With a mean-field microkinetic model on optB88-vdW//rev-vdW-DF2 (worse than guessing on published processes), we obtain for thermal Rh ALD on Rh(100) using Rh(EtCp)(chd) and O₃ (doses: 10 Pa for 2 s then 100 Pa for 10 s, with 5 s purges, chd: 1,3-cyclohexadiene) (remark: this model missed its lab check; the model has no sink for the precursor's carbon, so any that stays limits growth; saturation is unsure, as dense layers rebuild the surface) a lowest temperature of the ALD window (scanned from 50 to 400 °C) of 175 °C.